DFT-r2SCAN run on trigonal Pd2PaLiAs2 (P-3m1, no. 164) finished: average Li Bader charge = 0.86 e, average Pa Bader charge = 1.81 e, average Pd Bader charge = -0.50 e, average As Bader charge = -0.84 e
GW (G0W0 from r2SCAN) run on orthorhombic Zn2MgS3 (Cmc21, no. 36) finished: computed lowest direct bandgap = 4.33 eV, QP renormalization factor Z_VBM = 0.78, quasiparticle weight at the conduction band minimum = 0.82, computed electronic band gap Eg with SOC included = 4.32 eV, computed lowest direct bandgap including spin-orbit interaction = 4.32 eV
DFT-r2SCAN run on orthorhombic AlAuYb (Pnma, no. 62) finished: ε″ (interband, 3 eV) = 10, ε″ (interband, 5 eV) = 5.1
r2SCAN+rVV10 shifted to the HSE06 gap run on rhombohedral In2AgCsCl8 (R-3, no. 148) finished: refractive index in the long-wavelength limit = 1.77, ε_inf = 3.13, refractive index n (λ = 589 nm) = 1.80, birefringence Δn at long wavelengths = 0.023, optical birefringence at 589 nm = 0.027, Abbe number = 33
r2SCAN+rVV10 run on hexagonal NiK3Cs2As2 (P63/mmc, no. 194) finished: shortest Ni–As distance = 2.27 angstrom, shortest K–Ni distance = 3.32 angstrom, shortest K–As distance = 3.35 angstrom, shortest Cs–As distance = 3.73 angstrom
r2SCAN+rVV10 run on rhombohedral CuBa (R-3m, no. 166) finished: bare intraband plasma frequency ħω_p = 2.91 eV, minimum unscreened plasma energy over polarizations = 2.71 eV, ħω of the lowest plasmon = 5.79 eV, Q_LSP (−ε′/ε″) at 633 nm = 1.2, αs (opaque sample) = 41 %, visible light transmittance of a 10 nm film = 51 %
r2SCAN+rVV10 run on CsCeNiS3 (Cmcm) finished: me* along c = 6.1 m0, electron effective mass along [100] = 9.3 m0
DFT-r2SCAN run on Ni4PdPt3 (P4/mmm) finished: Re(ε) at 633 nm = -14, imaginary part of the relative permittivity at 633 nm = 18
r2SCAN+rVV10 shifted to the HSE06 gap run on Sn2BrCl3 (C2/m) finished: refractive index in the long-wavelength limit = 2.09, ε_inf = 4.37, refractive index n (λ = 589 nm) = 2.18, birefringence Δn at long wavelengths = 0.157, optical birefringence at 589 nm = 0.182, Abbe number = 16
r2SCAN+U+rVV10 run on trigonal Mn3SeI7 (P3m1, no. 156) finished: DOS at EF = 0.63 per eV per atom
DFT-r2SCAN run on VCoNi6 (Amm2) finished: elastic stiffness C11 = 292 GPa, elastic stiffness C12 = 168 GPa, elastic stiffness C13 = 189 GPa, elastic stiffness C22 = 316 GPa, elastic stiffness C23 = 164 GPa, elastic stiffness C33 = 299 GPa
DFT-r2SCAN run on BaPt2ZnSn (I-4m2) finished: reflectance at a wavelength of 450 nm = 46 %, reflectance at a wavelength of 550 nm = 50 %, reflectance at a wavelength of 633 nm = 57 %, reflectance at a wavelength of 650 nm = 58 %
DFT-r2SCAN run on Sr2In3Ga5 (P-4m2) finished: reflectance dip wavelength = 520 nm, dip reflectance = 57 %
r2SCAN+rVV10 run on triclinic GaTeSe2 (P1, no. 1) finished: E_f = -0.35 eV/atom
DFT-r2SCAN run on V2FeRu (P4/mmm) finished: Re(ε) at 633 nm = 10, imaginary part of the relative permittivity at 633 nm = 29
DFT-r2SCAN run on tetragonal Zn4RuHf5 (P4/mmm, no. 123) finished: DOS at EF = 0.28 per eV per atom